DFT results

With HSE06 hybrid DFT, we obtain for tetragonal (P42/nmc) ZrO2 with Al on 6.25% of the cation sites and compensating vacancies on 1.56% of the O sites (stress-free, one quasi-random Zr30Al2O63 cell) (remark: not checked against measurements) a shortest edge length of the pseudo-cubic unit cell of 5.060 Å, a middle pseudocubic lattice parameter of 5.060 Å and a longest pseudocubic lattice parameter of 5.198 Å. Calculations on non-polar orthorhombic (Pbcn) HfO2 with Ce on 12.5% of the cation sites, with the dopants filling adjacent cation planes in turn, normal to the polar phase's c axis (stress-free, Hf28Ce4O64 cell) with r2SCAN meta-GGA yield a shortest edge length of the pseudo-cubic unit cell of 4.989 Å, a middle pseudocubic lattice parameter of 5.253 Å and a longest pseudocubic lattice parameter of 5.723 Å. With r2SCAN meta-GGA, we obtain for antipolar orthorhombic (Pbca) Hf0.5Zr0.5O2 with Sc on 12.5% of the cation sites and Ta on 12.5% of the cation sites (stress-free, one quasi-random Hf12Zr12Sc4Ta4O64 cell) (remark: not checked against measurements) a shortest edge length of the pseudo-cubic unit cell of 4.997 Å, a middle pseudocubic lattice parameter of 5.059 Å and a longest pseudocubic lattice parameter of 5.222 Å. Calculations on antipolar orthorhombic ZrO$_{2}$ (Pbca) with 3.12% of the cations replaced by Gd and 1.56% of the anions by F (unstressed, disorder represented by a single Zr$_{31}$GdO$_{63}$F quasirandom cell) with r2SCAN meta-GGA (remark: not checked against measurements) yield a shortest edge length of the pseudo-cubic unit cell of 5.057 Å, a middle pseudocubic lattice parameter of 5.113 Å and a longest pseudocubic lattice parameter of 5.279 Å. Calculations on vacancy-compensated antipolar Pbca-HfO$_{2}$ (6.25 cation% Al, 3.12 cation% Ce, 1.56% of O sites vacant) (unstressed, disorder represented by a single Hf$_{29}$Al$_{2}$CeO$_{63}$ quasirandom cell) with DFT-LDA (remark: not checked against measurements) yield a shortest edge length of the pseudo-cubic unit cell of 4.953 Å, a middle pseudocubic lattice parameter of 4.988 Å and a longest pseudocubic lattice parameter of 5.155 Å. Calculations on scandium-doped Hf$_{0.5}$Zr$_{0.5}$O$_{2}$ in the polar Pca2_1 phase, Sc on 6.25% of cation sites with compensating V_O on 1.56% of O sites (in-plane cell vectors of the polar phase's (001) plane scaled by +2% biaxial strain, own orientation of lowest energy, one special quasi-random Hf$_{15}$Zr$_{15}$Sc$_{2}$O$_{63}$ cell) with GGA-PBEsol (remark: not checked against measurements) yield a shortest edge length of the pseudo-cubic unit cell of 4.974 Å, a middle pseudocubic lattice parameter of 5.135 Å and a longest pseudocubic lattice parameter of 5.338 Å. With r2SCAN+rVV10, we obtain for tetragonal (P42/nmc) HfO2 (clamped to the polar phase's (101) plane at +1% biaxial strain, in its own lowest orientation) (remark: not checked against measurements) a shortest edge length of the pseudo-cubic unit cell of 5.048 Å, a middle pseudocubic lattice parameter of 5.069 Å and a longest pseudocubic lattice parameter of 5.187 Å. With GGA-PBEsol, we obtain for lanthanum- and tantalum-codoped HfO$_{2}$, space group Pbcn (No. 60), cation-site fractions 6.25% La and 6.25% Ta (unstressed, disorder represented by a single Hf$_{28}$La$_{2}$Ta$_{2}$O$_{64}$ quasirandom cell) (remark: not checked against measurements) a shortest edge length of the pseudo-cubic unit cell of 4.958 Å, a middle pseudocubic lattice parameter of 5.199 Å and a longest pseudocubic lattice parameter of 5.684 Å. With r2SCAN+rVV10, we obtain for vacancy-compensated antipolar Pbca-HfO$_{2}$ (12.5 cation% Y, 6.25 cation% Ge, 3.12% of O sites vacant) (unstressed, disorder represented by a single Hf$_{26}$Y$_{4}$Ge$_{2}$O$_{62}$ quasirandom cell) (remark: not checked against measurements) a shortest edge length of the pseudo-cubic unit cell of 5.052 Å, a middle pseudocubic lattice parameter of 5.085 Å and a longest pseudocubic lattice parameter of 5.216 Å. Calculations on P42/nmc-phase Hf$_{0.5}$Zr$_{0.5}$O$_{2}$ with 3.12% Ge cation substitution and uncompensated vacancies on 1.56% of the O sites (unstressed, disorder represented by a single Zr$_{16}$Hf$_{15}$GeO$_{63}$ quasirandom cell) with DFT-LDA (remark: not checked against measurements; the tetragonal cell is distorted, and is tetragonal only on average) yield a shortest edge length of the pseudo-cubic unit cell of 5.026 Å, a middle pseudocubic lattice parameter of 5.031 Å and a longest pseudocubic lattice parameter of 5.120 Å. With r2SCAN+rVV10, we obtain for m-ZrO$_{2}$ (P21/c) with 12.5 cat.% Ce clustered on adjacent cation sites (Zr$_{28}$Ce$_{4}$O$_{64}$ supercell, cell shape and volume relaxed to zero stress) a shortest edge length of the pseudo-cubic unit cell of 5.181 Å, a middle pseudocubic lattice parameter of 5.275 Å and a longest pseudocubic lattice parameter of 5.328 Å. With GGA-PBEsol, we obtain for Si-doped antipolar orthorhombic ZrO$_{2}$ (Pbca, 12.5% cation substitution, dopants filling neighboring cation planes one after another, planes normal to the polar-phase b axis) (Zr$_{28}$Si$_{4}$O$_{64}$ supercell, cell shape and volume relaxed to zero stress) (remark: not checked against measurements) a shortest edge length of the pseudo-cubic unit cell of 4.965 Å, a middle pseudocubic lattice parameter of 5.084 Å and a longest pseudocubic lattice parameter of 5.196 Å. With DFT-LDA, we obtain for vacancy-compensated antipolar Pbca-ZrO$_{2}$ (6.25 cation% Y, 3.12 cation% Si, 1.56% of O sites vacant) (unstressed, disorder represented by a single Zr$_{29}$Y$_{2}$SiO$_{63}$ quasirandom cell) (remark: not checked against measurements) a shortest edge length of the pseudo-cubic unit cell of 5.002 Å, a middle pseudocubic lattice parameter of 5.045 Å and a longest pseudocubic lattice parameter of 5.201 Å. With DFT-LDA, we obtain for (Sc, Ta)-codoped t-HfO$_{2}$ (P42/nmc) with dopants on 12.5% and 12.5% of cation sites, respectively (unstressed, disorder represented by a single Hf$_{24}$Sc$_{4}$Ta$_{4}$O$_{64}$ quasirandom cell) (remark: not checked against measurements; the tetragonal cell is distorted, and is tetragonal only on average) a shortest edge length of the pseudo-cubic unit cell of 5.000 Å, a middle pseudocubic lattice parameter of 5.000 Å and a longest pseudocubic lattice parameter of 5.119 Å. Calculations on tetragonal (P42/nmc) HfO2 with Y on 6.25% of the cation sites and compensating vacancies on 1.56% of the O sites (clamped to the polar phase's (001) plane at -2% biaxial strain, in its own lowest orientation, one quasi-random Hf30Y2O63 cell) with DFT-LDA (remark: not checked against measurements) yield a shortest edge length of the pseudo-cubic unit cell of 4.893 Å, a middle pseudocubic lattice parameter of 5.065 Å and a longest pseudocubic lattice parameter of 5.090 Å. Calculations on antipolar orthorhombic (Pbca) Hf0.5Zr0.5O2 with Ca on 3.12% of the cation sites and compensating vacancies on 1.56% of the O sites (clamped to the polar phase's (111) plane at -1% biaxial strain, in its own lowest orientation, one quasi-random Zr16Hf15CaO63 cell) with DFT-LDA (remark: not checked against measurements) yield a shortest edge length of the pseudo-cubic unit cell of 4.964 Å, a middle pseudocubic lattice parameter of 5.022 Å and a longest pseudocubic lattice parameter of 5.182 Å. With r2SCAN meta-GGA, we obtain for P21/c ZrO$_{2}$ with 6.25% of the cations replaced by Pb, charge-balanced by O vacancies at 3.12% site concentration (unstressed, disorder represented by a single Zr$_{30}$Pb$_{2}$O$_{62}$ quasirandom cell) (remark: not checked against measurements) a shortest edge length of the pseudo-cubic unit cell of 5.158 Å, a middle pseudocubic lattice parameter of 5.222 Å and a longest pseudocubic lattice parameter of 5.363 Å. With r2SCAN+rVV10, we obtain for tetragonal P42/nmc HfO$_{2}$ co-doped with V on 12.5% of cation sites and N on 6.25% of anion sites (unstressed, disorder represented by a single Hf$_{28}$V$_{4}$O$_{60}$N$_{4}$ quasirandom cell) (remark: not checked against measurements; the tetragonal cell is distorted, and is tetragonal only on average) a shortest edge length of the pseudo-cubic unit cell of 5.023 Å, a middle pseudocubic lattice parameter of 5.027 Å and a longest pseudocubic lattice parameter of 5.234 Å. With GGA-PBEsol, we obtain for P21/c Hf$_{0.5}$Zr$_{0.5}$O$_{2}$ with 12.5% of the cations replaced by Ga, charge-balanced by O vacancies at 3.12% site concentration (in-plane cell vectors of the polar phase's (111) plane scaled by 0% biaxial strain, own orientation of lowest energy, one special quasi-random Hf$_{14}$Zr$_{14}$Ga$_{4}$O$_{62}$ cell) (remark: not checked against measurements; the monoclinic phase is strongly distorted) a shortest edge length of the pseudo-cubic unit cell of 5.059 Å, a middle pseudocubic lattice parameter of 5.141 Å and a longest pseudocubic lattice parameter of 5.371 Å. Calculations on Pbca-phase Hf$_{0.5}$Zr$_{0.5}$O$_{2}$:Sn (Sn on 6.25% of cation sites) containing uncompensated vacancies on 1.56% of O sites (unstressed, disorder represented by a single Hf$_{15}$Zr$_{15}$Sn$_{2}$O$_{63}$ quasirandom cell) with GGA-PBEsol (remark: not checked against measurements) yield a shortest edge length of the pseudo-cubic unit cell of 4.999 Å, a middle pseudocubic lattice parameter of 5.072 Å and a longest pseudocubic lattice parameter of 5.240 Å. Calculations on t-ZrO$_{2}$ (space group P42/nmc) with 6.25% Ge placed in adjacent cation planes in turn, the planes perpendicular to c of the polar phase (Zr$_{30}$Ge$_{2}$O$_{64}$ supercell, cell shape and volume relaxed to zero stress) with HSE06 hybrid DFT (remark: not checked against measurements) yield a shortest edge length of the pseudo-cubic unit cell of 5.060 Å, a middle pseudocubic lattice parameter of 5.067 Å and a longest pseudocubic lattice parameter of 5.200 Å. Calculations on polar orthorhombic (Pca21) Hf0.5Zr0.5O2 with Gd on 6.25% of the cation sites and compensating vacancies on 1.56% of the O sites (clamped to the polar phase's (111) plane at -1% biaxial strain, in its own lowest orientation, one quasi-random Hf15Zr15Gd2O63 cell) with DFT-LDA (remark: not checked against measurements) yield a shortest edge length of the pseudo-cubic unit cell of 5.000 Å, a middle pseudocubic lattice parameter of 5.038 Å and a longest pseudocubic lattice parameter of 5.184 Å. Calculations on monoclinic (P21/c) Hf0.5Zr0.5O2 with uncompensated vacancies on 4.69% of the O sites (stress-free, one quasi-random Hf16Zr16O61 cell) with HSE06 hybrid DFT (remark: not checked against measurements) yield a shortest edge length of the pseudo-cubic unit cell of 5.132 Å, a middle pseudocubic lattice parameter of 5.188 Å and a longest pseudocubic lattice parameter of 5.288 Å. With r2SCAN+rVV10, we obtain for antipolar orthorhombic Pbca Hf$_{0.5}$Zr$_{0.5}$O$_{2}$ with a gadolinium cation fraction of 18.8% and a compensating oxygen-vacancy concentration of 4.69% of O sites (unstressed, disorder represented by a single Hf$_{13}$Zr$_{13}$Gd$_{6}$O$_{61}$ quasirandom cell) (remark: not checked against measurements; the antipolar phase is strongly distorted; a more distorted form of the stress-free antipolar phase is lower) a shortest edge length of the pseudo-cubic unit cell of 5.112 Å, a middle pseudocubic lattice parameter of 5.159 Å and a longest pseudocubic lattice parameter of 5.234 Å. With r2SCAN meta-GGA, we obtain for antipolar orthorhombic Pbca ZrO$_{2}$ with an aluminum cation fraction of 18.8% and a compensating oxygen-vacancy concentration of 4.69% of O sites (unstressed, disorder represented by a single Zr$_{26}$Al$_{6}$O$_{61}$ quasirandom cell) (remark: not checked against measurements) a shortest edge length of the pseudo-cubic unit cell of 5.013 Å, a middle pseudocubic lattice parameter of 5.049 Å and a longest pseudocubic lattice parameter of 5.176 Å. With GGA-PBEsol, we obtain for P21/c ZrO$_{2}$ with 6.25% of the cations replaced by Gd, charge-balanced by O vacancies at 1.56% site concentration (in-plane cell vectors of the polar phase's (001) plane scaled by +2% biaxial strain, own orientation of lowest energy, one special quasi-random Zr$_{30}$Gd$_{2}$O$_{63}$ cell) (remark: not checked against measurements) a shortest edge length of the pseudo-cubic unit cell of 5.178 Å, a middle pseudocubic lattice parameter of 5.178 Å and a longest pseudocubic lattice parameter of 5.368 Å. With r2SCAN+rVV10, we obtain for tetragonal (P42/nmc) Hf0.5Zr0.5O2 with La on 12.5% of the cation sites, Si on 6.25% of the cation sites and compensating vacancies on 3.12% of the O sites (stress-free, one quasi-random Hf13Zr13La4Si2O62 cell) (remark: not checked against measurements; the tetragonal cell is distorted, and is tetragonal only on average) a shortest edge length of the pseudo-cubic unit cell of 5.136 Å, a middle pseudocubic lattice parameter of 5.187 Å and a longest pseudocubic lattice parameter of 5.190 Å. With r2SCAN+rVV10, we obtain for monoclinic (P21/c) Hf0.5Zr0.5O2 with Sc on 12.5% of the cation sites and compensating vacancies on 3.12% of the O sites (clamped to the polar phase's (001) plane at -2% biaxial strain, in its own lowest orientation, one quasi-random Hf14Zr14Sc4O62 cell) (remark: not checked against measurements) a shortest edge length of the pseudo-cubic unit cell of 4.943 Å, a middle pseudocubic lattice parameter of 5.111 Å and a longest pseudocubic lattice parameter of 5.362 Å. Calculations on P21/c HfO$_{2}$ with 25% of the cations replaced by Sn (unstressed, disorder represented by a single Hf$_{24}$Sn$_{8}$O$_{64}$ quasirandom cell) with r2SCAN meta-GGA (remark: not checked against measurements) yield a shortest edge length of the pseudo-cubic unit cell of 5.100 Å, a middle pseudocubic lattice parameter of 5.130 Å and a longest pseudocubic lattice parameter of 5.385 Å. Calculations on P21/c HfO$_{2}$ with 12.5% of the cations replaced by Gd, charge-balanced by O vacancies at 3.12% site concentration (in-plane cell vectors of the polar phase's (001) plane scaled by 0% biaxial strain, own orientation of lowest energy, one special quasi-random Hf$_{28}$Gd$_{4}$O$_{62}$ cell) with GGA-PBEsol (remark: not checked against measurements) yield a shortest edge length of the pseudo-cubic unit cell of 5.063 Å, a middle pseudocubic lattice parameter of 5.250 Å and a longest pseudocubic lattice parameter of 5.307 Å. Calculations on vacancy-compensated antipolar Pbca-Hf$_{0.5}$Zr$_{0.5}$O$_{2}$ (3.12 cation% Y, 3.12 cation% Gd, 1.56% of O sites vacant) (unstressed, disorder represented by a single Hf$_{15}$Zr$_{15}$YGdO$_{63}$ quasirandom cell) with r2SCAN+rVV10 (remark: not checked against measurements) yield a shortest edge length of the pseudo-cubic unit cell of 5.029 Å, a middle pseudocubic lattice parameter of 5.095 Å and a longest pseudocubic lattice parameter of 5.255 Å. Calculations on m-HfO$_{2}$ (space group P21/c) with substitutional La at 12.5% and Ge at 6.25% of cation sites plus charge-compensating vacancies at 3.12% of O sites (unstressed, disorder represented by a single Hf$_{26}$La$_{4}$Ge$_{2}$O$_{62}$ quasirandom cell) with r2SCAN+rVV10 (remark: not checked against measurements; the monoclinic phase is strongly distorted) yield a shortest edge length of the pseudo-cubic unit cell of 5.149 Å, a middle pseudocubic lattice parameter of 5.166 Å and a longest pseudocubic lattice parameter of 5.354 Å.